First-principles data

Formula & Space group & Case & Functional & Isotropic hyperfine parameter a for ¹⁷O [MHz] & Electron–nuclear dipolar coupling constant T for ¹⁷O (A∥ = A$_{iso}$ + 2T) [MHz] & ¹⁷O quadrupole coupling constant [MHz] & EFG asymmetry parameter η & Spin-up minus spin-down electron count in the atom's Voronoi cell [electrons] & l = 0 projected spin population in the atom's PAW sphere [electrons] \\
\hline
alpha-Al2O3 & R-3c & Ca on Al's site next to Y on Al's site, charge 0, spin 1/2, about C1 symmetry, nucleus: O with 3 Al at 1.87 to 1.98 Å and 1 Ca at 2.47 Å, with the most spin & HSE & -49.4 & -100 & -10.0 & 0.26 & 0.622 & 0.011 \\